tetragonal V4MoIr5 intermetallic (P4/mmm, #123), (101) surface plane, 10.8 Å film / SCAN+rVV10 / average DOS within approximately ±0.2 eV of the Fermi level: 0.849 states/eV per atom
GeSi7C7Sn (P3m1), Al substituting for Si (site 4 of 7), 1 in 21 / DFT-LDA (remark: doubtful: it includes the strain energy of another functional's geometry) / substitution energy E_sub: -1.3 eV
cubic neptunium nitride (NpN) (Fm-3m, #225), (001) surface plane, 9.6 Å film / DFT-LDA / net magnetization: 1.5 μB/atom
irarsite (IrAsS) (P213) / GGA-PBEsol / Hill-averaged shear modulus G_H: 119.1 GPa / E_VRH: 295.6 GPa / C11: 404.2 GPa / C12: 83.43 GPa / C44: 97.38 GPa / Poisson's ratio (Voigt–Reuss–Hill average): 0.241
tetragonal ScZr12Al3 intermetallic (P4/mmm, #123), Vac_Zr⁰ (site 5 of 5), 32-atom cell, from the pure elements / GGA-PBEsol / formation energy E_f: 2.4 eV
GdSF (P4/nmm) / PBEsol+SOC (remark: doubtful) / maximum local spin moment: 6.744 Bohr magnetons / maximum absolute site-resolved orbital moment m_orb: 0.026 Bohr magnetons
monoclinic thallium indium fluoride (TlInF3) (C2/m, #12), (110) surface plane, 8.4 Å film / r2SCAN meta-GGA / surface energy γ: 0.2 J/m²
tetragonal WPd3Cu2 intermetallic (P4/mmm, #123), (110) surface plane, 3.9 Å film / GAM / average DOS within approximately ±0.2 eV of the Fermi level: 0.659 states/eV per atom
monoclinic Cu2CoGeO5 (C2/m, #12) / HSE06 hybrid DFT (remark: doubtful) / theoretical energy gap: 1.1 eV
orthorhombic osmium chloride (OsCl4) (Cmmm, #65) / r²SCAN+D3(BJ) / maximum local spin moment: 1.195 Bohr magnetons
orthorhombic La3Al2Sn2 intermetallic (Immm, #71), (100) surface plane, 8.8 Å film / r2SCAN meta-GGA / average nearest-neighbor distance ⟨d_NN⟩: 2.958 Å / vertical distance between the film's topmost and bottommost nuclei: 7.029 Å / shortest interatomic distance: 2.591 Å
tetragonal CaMgGa2 intermetallic (P4/mmm, #123), Al_Mg, 1 in 8 / GGA-PBEsol (remark: doubtful) / substitution energy E_sub: 0.3 eV
orthorhombic iron nickel tin oxide (FeNiSnO4) (Imma, #74) / HSE06 hybrid DFT / maximum local spin moment: 3.625 Bohr magnetons
PuRh2 (Fd-3m), Pd substituting for Rh, 1 in 16 / TM (remark: doubtful: it includes the strain energy of another functional's geometry) / substitution energy E_sub: 0.0 eV
orthorhombic NiBi intermetallic (Cmcm, #63), (100) surface plane, 7.4 Å film / MS-PBEl / average DOS within approximately ±0.2 eV of the Fermi level: 0.758 states/eV per atom
monoclinic CaSb2O4 (C2/m, #12), two-dimensional (2D) nanosheet, 1 layer / HSE06+D3(BJ) (remark: doubtful) / average electron effective mass: 0.46 m_0
perovskite YGaO3, C_O (4-fold site), 1 in 24 / r2SCAN meta-GGA / total spin moment per cell: 2 Bohr magnetons / maximum local spin moment: 1.095 Bohr magnetons
ytterbium aluminum germanide (YbAl2Ge2), (0001)-oriented film, about 14 Å thick, with Cd for the outermost Al / r2SCAN meta-GGA (remark: doubtful) / average DOS within approximately ±0.2 eV of the Fermi level: 0.354 states/eV per atom
(10-10)-oriented hexagonal NaICl2 surface (P6_3/mmc, #194), 7.6 Å film / r2SCAN meta-GGA / theoretical energy gap: 1.7 eV
monoclinic Zn6S4SeTe (Cm, #8), Se_i⁰, 36-atom cell, from the pure elements / r²SCAN+SOC (remark: doubtful: it includes the strain energy of another functional's geometry) / formation energy E_f: 2.4 eV
Ta2GaC MAX phase, O_C, 1 in 8 / MS-B86bl (remark: doubtful: it includes the strain energy of another functional's geometry) / substitution energy E_sub: 0.1 eV
orthorhombic LaYZn4Ga4 intermetallic (Cmmm, #65) / SOGGA11 / formation energy from the elements: -0.5 eV per atom
monoclinic ordered Sb2Se0.5Te2.5 (P2/m, #10) / r²SCAN+D3(BJ) / average distance between Sb and its 6 nearest neighbours: 3.037 Å
tetragonal Ca2Ir4ZnGa3 intermetallic (P-4m2, #115), H_i⁰, 40-atom cell, from the pure elements / PET-MAD-S 1.6 (machine-learned potential) / formation energy E_f: -0.2 eV